DFT results

We ran SCAN+rVV10 on the In4 Rh3 (10-11) surface (space group R-3m, No. 166) (film 11.5 angstroms in thickness) (remark: doubtful: it includes the strain energy of another functional's geometry) and found that its specific surface energy is 1.56 J m-2. When the Pd3 Sn4 (10-11) surface (space group R-3m, No. 166) (film 7.3 angstroms in thickness) is calculated with r2SCAN, the specific surface energy is 0.73 J m-2. When the Ca1 La2 O2 (101) surface (space group I4/mmm, No. 139) (film 12.0 angstroms in thickness) is calculated with HSE12 (remark: doubtful: it includes the strain energy of another functional's geometry), the specific surface energy is 0.59 J m-2. We ran r2SCAN on the Al1 Ir1 Ni1 Y2 (100) surface (space group Imm2, No. 44) (film 4.1 angstroms in thickness) and found that its specific surface energy is 1.37 J m-2. When the Mo1 Ni4 (100) surface (space group I4/m, No. 87) (film 11.3 angstroms in thickness) is calculated with PBEsol, the specific surface energy is 3.18 J m-2. We ran LDA (VWN) on the (110) surface of KNa2Sb (space group Fm-3m) (10.9 Å film) (remark: doubtful: it includes the strain energy of another functional's geometry) and found that its specific surface energy is 0.42 J m-2. When the As3 Cu1 Ge2 (010) surface (space group Imm2, No. 44) (film 17.7 angstroms in thickness) is calculated with PBEsol, the specific surface energy is 0.72 J m-2. We ran HSE06 on the Pd1 Pt2 (110) surface (space group I4/mmm, No. 139) (film 7.8 angstroms in thickness) (remark: doubtful: it includes the strain energy of another functional's geometry) and found that its specific surface energy is 1.82 J m-2. We ran SevenNet-0 (machine-learned potential) on the Cu1 Hf1 Ir1 Sc1 (110) surface (space group F-43m, No. 216) (film 4.5 angstroms in thickness) and found that its specific surface energy is 1.17 J m-2. We ran MACE-MPA-0 (machine-learned potential) on the Al2 Hf1 Ti2 (100) surface (space group P4/mbm, No. 127) (film 7.4 angstroms in thickness) and found that its specific surface energy is 1.83 J m-2. When the Sc4 Se1 Te4 (110) surface (space group C2/m, No. 12) (film 7.5 angstroms in thickness) is calculated with LDA (remark: doubtful: it includes the strain energy of another functional's geometry), the specific surface energy is 1.08 J m-2. When the Cu1 Fe1 Pd2 (100) surface (space group I4/mmm, No. 139) (film 9.7 angstroms in thickness) is calculated with LDA (VWN) (remark: doubtful: it includes the strain energy of another functional's geometry), the specific surface energy is 2.26 J m-2. We ran LAK on the Hg2 Se1 Te1 (100) surface (space group Pmn2$_1$, No. 31) (film 9.0 angstroms in thickness) (remark: doubtful: it includes the strain energy of another functional's geometry) and found that its specific surface energy is 0.12 J m-2. We ran r2SCAN+SOC on the Ga1 Ir2 W1 (110) surface (space group P4/mmm, No. 123) (film 4.0 angstroms in thickness) (remark: doubtful: it includes the strain energy of another functional's geometry) and found that its specific surface energy is 2.61 J m-2. When the Se3 V2 (010) surface (space group Cm, No. 8) (film 10.3 angstroms in thickness) is calculated with PBEsol, the specific surface energy is 0.38 J m-2. We ran BEEF-vdW on the Nb1 O4 V1 (001) surface (space group I4$_1$/a, No. 88) (film 5.1 angstroms in thickness) (remark: doubtful: it includes the strain energy of another functional's geometry) and found that its specific surface energy is 0.34 J m-2. When the D019 Fe$_3$Ga (10-10) surface (film 8.8 angstroms in thickness) is calculated with MACE-MPA-0 (machine-learned potential), the specific surface energy is 1.63 J m-2. We ran HSE06 on the Pd1 Sc2 Zr1 (110) surface (space group P4/mmm, No. 123) (film 9.3 angstroms in thickness) (remark: doubtful: it includes the strain energy of another functional's geometry) and found that its specific surface energy is 1.24 J m-2. We ran PBEsol on the Ba1 P1 Pd1 (11-20) surface (space group P6$_3$/mmc, No. 194) (film 4.2 angstroms in thickness) and found that its specific surface energy is 0.92 J m-2. When the Co3 Ni3 Pt1 (0001) surface (space group P6$_3$/m, No. 176) (film 6.1 angstroms in thickness) is calculated with r2SCAN+rVV10 (remark: doubtful: it includes the strain energy of another functional's geometry), the specific surface energy is 2.38 J m-2. We ran PET-OMAD-S (machine-learned potential) on the Pd5 Sc1 Zn4 (110) surface (space group P4/mmm, No. 123) (film 4.5 angstroms in thickness) and found that its specific surface energy is 1.19 J m-2. When the (11-20) surface of Ti2AgCu3 (space group P3m1) (6.7 Å film) is calculated with HSE06 (remark: doubtful: it includes the strain energy of another functional's geometry), the specific surface energy is 1.32 J m-2. When the La2 Pd1 Rh2 (100) surface (space group P4/mbm, No. 127) (film 7.4 angstroms in thickness) is calculated with r2SCAN+SOC (remark: doubtful: it includes the strain energy of another functional's geometry), the specific surface energy is 1.18 J m-2. When the (10-10) surface of TlNO2 (space group P3121) (11.1 Å film) is calculated with HSE12s (remark: doubtful: it includes the strain energy of another functional's geometry), the specific surface energy is 0.06 J m-2. We ran HISS on the Al1 Co1 Cu6 (11-20) surface (space group R-3m, No. 166) (film 6.0 angstroms in thickness) (remark: doubtful: it includes the strain energy of another functional's geometry) and found that its specific surface energy is 1.48 J m-2. We ran PBEsol on the Mo2 Nb3 W1 (010) surface (space group Cm, No. 8) (film 8.0 angstroms in thickness) and found that its specific surface energy is 3.40 J m-2. When the Co1 W1 (11-20) surface (space group R-3m, No. 166) (film 5.4 angstroms in thickness) is calculated with optB88-vdW (remark: doubtful: it includes the strain energy of another functional's geometry), the specific surface energy is 2.78 J m-2. We ran BEEF-vdW on the B1 Pd6 Zn2 (111) surface (space group Fm-3m, No. 225) (film 4.6 angstroms in thickness) (remark: doubtful: it includes the strain energy of another functional's geometry) and found that its specific surface energy is 1.21 J m-2. When the As3 Ga5 P1 Sb1 (010) surface (space group Imm2, No. 44) (film 8.1 angstroms in thickness) is calculated with r2SCAN, the specific surface energy is 0.68 J m-2. We ran HSE06 on the (100) surface of Ag2CuSnSe4 (space group I-4) (8.8 Å film) (remark: doubtful: it includes the strain energy of another functional's geometry) and found that its specific surface energy is 0.42 J m-2. We ran MACE-MPA-0 (machine-learned potential) on the Au1 Cu1 Pd6 Sn4 (10-10) surface (space group P-3m1, No. 164) (film 7.8 angstroms in thickness) and found that its specific surface energy is 0.81 J m-2. When the (11-20) surface of KLiMnCl6 (space group P312) (12.5 Å film) is calculated with HSE06 (remark: doubtful: the cell's symmetry or starting geometry may have kept it from a lower structure), the specific surface energy is 0.26 J m-2.